DFT results

We ran r2SCAN on LaPd₂Au [R-3m] and found that its small-sphere absorption in water over the 400–700 nm range is 18 μm²/μm³ and its small-sphere absorption in water over the 700–1350 nm range is 6.8 μm²/μm³.
When Y2MgAu2 [P4/mbm] is calculated with r2SCAN, the small-sphere absorption in water over the 400–700 nm range is 28 μm²/μm³ and the small-sphere absorption in water over the 700–1350 nm range is 5.1 μm²/μm³.
We ran r2SCAN on La₈MgZn₂ [C2/m] and found that its small-sphere absorption in water over the 400–700 nm range is 16 μm²/μm³ and its small-sphere absorption in water over the 700–1350 nm range is 3.6 μm²/μm³.
We ran r2SCAN on MnPd₆Cu [Fm-3m] and found that its small-sphere absorption in water over the 400–700 nm range is 16 μm²/μm³ and its small-sphere absorption in water over the 700–1350 nm range is 4.2 μm²/μm³.
When Ca₃Ag₇Al₂ [R-3m] is calculated with r2SCAN, the small-sphere absorption in water over the 400–700 nm range is 36 μm²/μm³ and the small-sphere absorption in water over the 700–1350 nm range is 3.2 μm²/μm³.
When BaIrAl [Pnma] is calculated with r2SCAN, the small-sphere absorption in water over the 400–700 nm range is 20 μm²/μm³ and the small-sphere absorption in water over the 700–1350 nm range is 6.5 μm²/μm³.
When Ag₃Zn₇Al [P3m1] is calculated with r2SCAN, the small-sphere absorption in water over the 400–700 nm range is 6.9 μm²/μm³ and the small-sphere absorption in water over the 700–1350 nm range is 2.4 μm²/μm³.
We ran r2SCAN on Co₂AlB₂ [P4/mbm] and found that its small-sphere absorption in water over the 400–700 nm range is 17 μm²/μm³ and its small-sphere absorption in water over the 700–1350 nm range is 6.7 μm²/μm³.
We ran r2SCAN on TcBe₈Al₃ [P3m1] and found that its small-sphere absorption in water over the 400–700 nm range is 10 μm²/μm³ and its small-sphere absorption in water over the 700–1350 nm range is 3.7 μm²/μm³.
We ran r2SCAN on B2 ErZn and found that its small-sphere absorption in water over the 400–700 nm range is 16 μm²/μm³ and its small-sphere absorption in water over the 700–1350 nm range is 6.7 μm²/μm³.
We ran r2SCAN on Cu₆AuSi₂ [C2/m] and found that its small-sphere absorption in water over the 400–700 nm range is 17 μm²/μm³ and its small-sphere absorption in water over the 700–1350 nm range is 5.4 μm²/μm³.
We ran r2SCAN on TiRh6Ge [P4/mmm] and found that its small-sphere absorption in water over the 400–700 nm range is 7.5 μm²/μm³ and its small-sphere absorption in water over the 700–1350 nm range is 2.7 μm²/μm³.